DFT results

Within DD-RSH-CAM, a silicon atom occupying an oxygen lattice site in wurtzite beryllium oxide (remark: this charge state isn't settled) is found to have an off-centre displacement of the Si atom at charge +6 of 1.59 Å.